Within LAK on r2SCAN geometries, a Ga atom (bonded to 4 O; to 5 O without the defect; 2.21 Å from the defect) at an O vacancy (charge +2; the missing O was bonded to 1 In, 1 Ga and 2 Zn; nearest metals Ga at 2.2 Å, In at 2.4 Å, Zn at 2.7 Å, Zn at 2.9 Å and Ga at 3.3 Å) in a-InGaZnO₄ model prepared by cooling at 270 K/ps (remark: such values missed their lab check; a learned potential made the glass) is found to have a ⁷¹Ga quadrupole coupling C_Q (eQV_zz/h) of 17.2 MHz.